Calculated properties

otherwise H-saturated Si(001)(2×1) containing SB steps without rebonding, reaction Si2H6(g) → SiH3* + SiH3* (dissociative adsorption) at two neighbouring atoms of a step's edge (bare Si and bare Si), slab model with a 4.73 nm² lateral cell by transition-state theory on rev-vdW-DF2//r²SCAN+rVV10 (remark: r2SCAN+rVV10 missed its lab check on barriers; a spin crossing wasn't calculated; its electronic state is in doubt) => log10(rate/s⁻¹) per free site from the gas at 1 Torr, 400 °C 0.3, log10(rate/s⁻¹) per free site from the gas at 1 Torr, 600 °C 0.7, log10(rate/s⁻¹) per free site from the gas at 1 Torr, 800 °C 1.0, log10(rate/s⁻¹) per free site from the gas at 1 Torr, 1000 °C 1.2, base-10 logarithm of the rate constant (s⁻¹) at 400 °C, with the adsorbed state as the initial state 8.1, base-10 logarithm of the rate constant (s⁻¹) at 600 °C, with the adsorbed state as the initial state 9.0